DFT results

1. methylated amorphous SiO2 (a model of SiOCH), with 2.8 Si-CH3 and 1.4 OH per nm², reaction O-H* + SiH2I2 → O-SiH2I* + HI at a full inhibitor layer of (dimethylamino)trimethylsilane (bound by SiMe3(NMe2) + H* → SiC3H9* + C2H7N; 0.7 per nm²), 1.45 nm² cell: r2SCAN+rVV10 (remark: one patch of a glass that a learned potential made; the slab may have a lower form) Bader net atomic charge of the reacting O at the saddle point -1.55 e, Bader net atomic charge of the reacting H at the saddle point 0.62 e, Bader net atomic charge of the reacting Si at the saddle point 2.55 e, Bader net atomic charge of the reacting I at the saddle point -0.55 e